PBEsol predicts that the (100) surface of AuBaGeIn$_{2}$ [I4mm] (9.3 Å thick film) has a mean density of states in a window of roughly ±0.2 eV centred on E$_{F}$ of 0.664 states/eV per atom.

MS-B86bl gives the (110) surface of Sc5SiS4 [I4/m] (5.8 Å film) a mean density of states in a window of roughly ±0.2 eV centred on E$_{F}$ of 0.428 states/eV per atom.

PBEsol predicts that the (010) surface of Sc4ZrN5 [Immm] (6.7 Å film) has a mean density of states in a window of roughly ±0.2 eV centred on E$_{F}$ of 0.172 states/eV per atom.

r2SCAN gives the (11$\bar{2}$0) surface of AsBa$_{2}$GaPt$_{6}$ [R$\bar{3}$m] (13.4 Å thick film) a mean density of states in a window of roughly ±0.2 eV centred on E$_{F}$ of 0.412 states/eV per atom.

LDA gives the (010) surface of BiMoTi$_{4}$ [C2/m] (6.8 Å thick film) a mean density of states in a window of roughly ±0.2 eV centred on E$_{F}$ of 1.285 states/eV per atom.

r²SCAN+SOC gives the (100) surface of MgPd$_{8}$ [I4/mmm] (8.2 Å thick film) a mean density of states in a window of roughly ±0.2 eV centred on E$_{F}$ of 1.359 states/eV per atom.

HISS gives the (001) surface of Co$_{4}$FeNi$_{4}$ [I4/mmm] (5.2 Å thick film) a mean density of states in a window of roughly ±0.2 eV centred on E$_{F}$ of 0.166 states/eV per atom, a degree of spin polarisation around E$_{F}$ of 65.59 % and a highest spin moment of any atom of 3.441 Bohr magnetons.

PBEsol predicts that the (110) surface of Zr2MoAu [P4/mmm] (7.2 Å film) has a mean density of states in a window of roughly ±0.2 eV centred on E$_{F}$ of 1.037 states/eV per atom.

r2SCAN predicts that the (0001) surface of Co$_{3}$Mn [R$\bar{3}$m] (15.8 Å thick film) has a mean density of states in a window of roughly ±0.2 eV centred on E$_{F}$ of 1.019 states/eV per atom and a degree of spin polarisation around E$_{F}$ of -55.54 %.

r²SCAN+rVV10 predicts that the (10$\bar{1}$0) surface of NiSi$_{2}$Sr [R$\bar{3}$m] (5.6 Å thick film) (remark: doubtful) has a mean density of states in a window of roughly ±0.2 eV centred on E$_{F}$ of 0.388 states/eV per atom.

HSE06 predicts that the (101) surface of Cu$_{4}$Ge$_{4}$Ta$_{5}$ [I4/m] (6.9 Å thick film) has a mean density of states in a window of roughly ±0.2 eV centred on E$_{F}$ of 0.345 states/eV per atom.

PBEsol predicts that the (001) surface of AgCu [P21/m] (12.0 Å film) has a mean density of states in a window of roughly ±0.2 eV centred on E$_{F}$ of 0.297 states/eV per atom.